First-principles data

We ran AM05 on NiTa7 (Im-3m) and found that its D(E) averaged from about 0.2 eV below to about 0.2 eV above EF is 0.986 states/eV per atom.